Calculated properties

1. 14H-silicon carbide (No. 156), +1.6% axial strain along [11̄00] at fixed cross-section: PET-OMat-S (machine-learned potential) strain-induced change in total energy 3.887 meV per atom, longitudinal stress in uniaxial tension (+) or compression (−) 7.357 GPa
2. cobalt aluminide (CoAl) (No. 25), -2.25% axial strain along [001] at fixed cross-section: EAM (force field) (remark: doubtful: it relaxed to a cell whose proportions differ from the given one's by over 8%) strain-induced change in total energy 3.319 meV per atom, longitudinal stress in uniaxial tension (+) or compression (−) -4.106 GPa